First-principles data

an O vacancy with added H near the interface of Al2O3 on In-terminated InAs(001), 0.4 Å into the amorphous Al2O3 from interface 1, the upper cation-terminated (001) face of InAs against Al2O3 / r2SCAN (remark: one site in one model; shallow levels aren't counted; includes a wider rearrangement of the stack) / stable charge across the gap of InAs 1 e